Crystal; Symmetry; System; Method; Remark; Substitution energy [eV]
NbWS4; R3m; Se substituting for S (site 3 of 8), 1 in 24; r2SCAN; doubtful: it includes the strain energy of another functional's geometry; 0.5
thortveitite-type yttrium disilicate; -; substitutional Na on the Y site (NaY), 1/6 substitution; r2SCAN; -; 10.1